r2SCAN on HSE06 geometries gives the (La_{Zr}–F_{O}) defect complex in monoclinic zirconia (charge +1, spin 1/2, on the O site with 3 Zr at a mean 2.09 Å, about C1 symmetry, nucleus: O with 1 O at 2.10 Å and 4 Zr at 2.22 to 2.47 Å, 2.1 Å from the atom with the most spin) (remark: a lower, rearranged state exists; in a test radical the isotropic part was over 25% off the all-electron value) an isotropic ¹⁷O HFCC of -90.7 MHz and an anisotropic part b of the ¹⁷O hyperfine interaction (A∥ = a_iso + 2b) of -70.0 MHz. r2SCAN on HSE06 geometries gives the (H_{i}–Y_{Hf}) defect complex in o-hafnium oxide (Pca21) (charge -1, spin 1/2, about C1 symmetry, nucleus: O with 4 Hf at 2.10 to 2.27 Å and 1 H at 2.29 Å, 2.29 Å from the atom with the most spin) (remark: this charge is never the stable one; the electron may be partly the host's own; in a test radical the isotropic part was over 25% off the all-electron value) an isotropic ¹⁷O HFCC of -27.9 MHz and an anisotropic part b of the ¹⁷O hyperfine interaction (A∥ = a_iso + 2b) of -6.21 MHz. r2SCAN on HSE06 geometries predicts that the (Ga_{Al}–Cl_{O}) defect complex in sapphire (alumina) (charge +2, spin 1/2, about C1 symmetry, nucleus: O with 3 Al at 1.87 to 2.04 Å and 1 Ga at 2.11 Å, 2.64 Å from the atom with the most spin) (remark: in a test radical the isotropic part was over 25% off the all-electron value) has an isotropic ¹⁷O HFCC of -5.34 MHz and an anisotropic part b of the ¹⁷O hyperfine interaction (A∥ = a_iso + 2b) of -5.99 MHz. DD-PBE0 on HSE06 geometries predicts that the (Si_{Hf}–Mg_{Hf}) defect complex in HZO (HfZrO4) (Pc) (polar orthorhombic phase, Hf and Zr in alternate (001) planes, charge -1, spin 1/2, about C1 symmetry, nucleus: O with 1 Si at 1.60 Å and 1 Zr at 2.20 Å, 2.72 Å from the atom with the most spin) (remark: this charge is never the stable one) has an isotropic ¹⁷O HFCC of -8.83 MHz, an anisotropic part b of the ¹⁷O hyperfine interaction (A∥ = a_iso + 2b) of -7.39 MHz, an oxygen-17 quadrupole coupling constant (QCC) of -4.26 MHz and a Voronoi atomic spin population ρ of 0.040 electrons.